Computed values

With DFT-PBEsol, we obtain for TiRuNiAl intermetallic (space group F-43m) an electronic density of states near the Fermi level (within about 0.2 eV) of 0.735 states/eV per atom and a mean carrier speed at the Fermi energy of 3.280 10⁵ m/s. Calculations on Hg2MoWO8 (mercury molybdenum tungsten oxide) (space group C2) with DFT-PBEsol yield a polycrystalline transverse sound velocity of 1.996 km/s, a Debye temperature (elastic) of 278.4 K and a directionally averaged hole effective mass (harmonic mean) of 1.540 m_e.